Simulation summary

Within r²SCAN, the (110) surface plane of cubic LiScPdSn intermetallic (space group F-43m, #216) (film 9.1 angstroms in thickness) is found to have a mean distance to the nearest neighbour of 2.692 Å, a distance between the film's outermost nuclei of 9.717 Å and a shortest distance between two atoms of 2.631 Å.
The (110) surface of Ba2SrGa (space group P4/mmm) (14.5 Å film) was studied in r²SCAN, where its mean distance to the nearest neighbour equals 3.610 Å, its distance between the film's outermost nuclei equals 11.87 Å and its shortest distance between two atoms equals 3.381 Å.
Within r²SCAN, the tetragonal iridium zinc boride Ir₂Zn₂B (100) surface (space group P4/mbm, #127) (film 5.7 angstroms in thickness) is found to have a mean distance to the nearest neighbour of 2.177 Å, a distance between the film's outermost nuclei of 4.478 Å and a shortest distance between two atoms of 1.981 Å.
the monoclinic zirconium titanium carbide Zr₂Ti₂C₃ (001) surface (space group C2/m, #12) (film 5.3 angstroms in thickness) was studied in r²SCAN, where its mean distance to the nearest neighbour equals 2.129 Å, its distance between the film's outermost nuclei equals 3.537 Å and its shortest distance between two atoms equals 2.066 Å.
Within HSE, the tetragonal sodium actinium lead sulfide NaAcPb₂S₄ (100) surface (space group I4/mmm, #139) (film 5.9 angstroms in thickness) is found to have a mean distance to the nearest neighbour of 2.762 Å, a distance between the film's outermost nuclei of 3.328 Å and a shortest distance between two atoms of 2.685 Å.
Within r²SCAN, the (11-20) surface of Ga3N2P (space group P3m1) (10.2 Å film) is found to have a mean distance to the nearest neighbour of 1.983 Å, a distance between the film's outermost nuclei of 9.896 Å and a shortest distance between two atoms of 1.843 Å.
The (11-20) surface of LaFe2Si (space group R3m) (3.9 Å film) was studied in GGA-PBEsol, where its mean distance to the nearest neighbour equals 2.422 Å, its distance between the film's outermost nuclei equals 2.298 Å and its shortest distance between two atoms equals 2.200 Å.
Within r²SCAN+D3(BJ), a sheet of Pt4S5Te3 (space group Pm) (2 layers) is found to have a mean distance to the nearest neighbour of 2.462 Å, a height between the outermost atoms of 18.92 Å and a mean spacing of the layers of 10.63 Å.
The (001) surface of InGa2AlO6 (space group C2/c) (7.8 Å film) was studied in HSE, where its mean distance to the nearest neighbour equals 1.866 Å, its distance between the film's outermost nuclei equals 6.894 Å and its shortest distance between two atoms equals 1.737 Å.
Within r²SCAN, the (110) surface of Rh3Pt (space group P4/mmm) (3.8 Å film) is found to have a mean distance to the nearest neighbour of 2.581 Å, a distance between the film's outermost nuclei of 1.875 Å and a shortest distance between two atoms of 2.531 Å.
The (001) surface of La5RuTe4 (space group I4/m) (6.4 Å film) was studied in r²SCAN, where its mean distance to the nearest neighbour equals 2.965 Å, its distance between the film's outermost nuclei equals 3.647 Å and its shortest distance between two atoms equals 2.763 Å.
Within rev-vdW-DF2, a (001) surface slab of Se (thickness ~11 Å, Te replacing the outermost Se atoms) is found to have a mean distance to the nearest neighbour of 2.580 Å, a height between the outermost atoms of 9.595 Å and a distance from a replaced site to the nearest atom of the rest of the film of 2.727 Å.
Within r²SCAN, the (110) surface plane of cubic Ti₂WAl intermetallic (space group Fm-3m, #225) (film 4.5 angstroms in thickness) is found to have a mean distance to the nearest neighbour of 2.631 Å, a distance between the film's outermost nuclei of 2.622 Å and a shortest distance between two atoms of 2.597 Å.
A sheet of In2SeS (space group Pmn21) (3 layers) was studied in HSE06+D3, where its mean distance to the nearest neighbour equals 2.549 Å, its height between the outermost atoms equals 22.18 Å and its mean spacing of the layers equals 8.394 Å.
The (110) surface plane of tetragonal RhCo₄Ga₅ intermetallic (space group P4/mmm, #123) (film 6.1 angstroms in thickness) was studied in GGA-PBEsol, where its mean distance to the nearest neighbour equals 2.438 Å, its distance between the film's outermost nuclei equals 4.362 Å and its shortest distance between two atoms equals 2.365 Å.
The (110) surface plane of tetragonal Ba₂SrZn intermetallic (space group P4mm, #99) (film 8.5 angstroms in thickness) was studied in r²SCAN, where its mean distance to the nearest neighbour equals 3.576 Å, its distance between the film's outermost nuclei equals 6.340 Å and its shortest distance between two atoms equals 3.208 Å.
The (100) surface of UBiTe (space group P4/nmm) (10.9 Å film) was studied in GGA-PBEsol, where its mean distance to the nearest neighbour equals 3.082 Å, its distance between the film's outermost nuclei equals 9.208 Å and its shortest distance between two atoms equals 2.991 Å.
The (100) surface plane of monoclinic NbPt₆Ni₂ intermetallic (space group C2/m, #12) (film 16.5 angstroms in thickness) was studied in r²SCAN, where its mean distance to the nearest neighbour equals 2.624 Å, its distance between the film's outermost nuclei equals 15.40 Å and its shortest distance between two atoms equals 2.523 Å.
the trigonal LaMnSbO₆ (11-20) surface (space group P312, #149) (film 5.1 angstroms in thickness) was studied in HSE, where its mean distance to the nearest neighbour equals 1.879 Å, its distance between the film's outermost nuclei equals 4.661 Å and its shortest distance between two atoms equals 1.694 Å.
Within r²SCAN, the monoclinic scandium telluride Sc₃Te₄ (001) surface (space group C2/m, #12) (film 6.3 angstroms in thickness) is found to have a mean distance to the nearest neighbour of 2.722 Å, a distance between the film's outermost nuclei of 5.542 Å and a shortest distance between two atoms of 2.633 Å.
The (100) surface of Zr2N2O (space group I4/mmm) (8.0 Å film) was studied in HSE, where its mean distance to the nearest neighbour equals 2.003 Å, its distance between the film's outermost nuclei equals 5.969 Å and its shortest distance between two atoms equals 1.956 Å.
Within r²SCAN, the (110) surface plane of tetragonal Y₂ScZn intermetallic (space group P4mm, #99) (film 9.7 angstroms in thickness) is found to have a mean distance to the nearest neighbour of 2.995 Å, a distance between the film's outermost nuclei of 7.490 Å and a shortest distance between two atoms of 2.750 Å.
Within r²SCAN, the (110) surface plane of cubic MoMn₂Ga intermetallic (space group Fm-3m, #225) (film 4.1 angstroms in thickness) (remark: doubtful) is found to have a mean distance to the nearest neighbour of 2.615 Å, a distance between the film's outermost nuclei of 2.534 Å and a shortest distance between two atoms of 2.582 Å.
The (100) surface plane of tetragonal YCuBi₂ intermetallic (space group P4/nmm, #129) (film 9.0 angstroms in thickness) was studied in r²SCAN, where its mean distance to the nearest neighbour equals 2.827 Å, its distance between the film's outermost nuclei equals 7.582 Å and its shortest distance between two atoms equals 2.643 Å.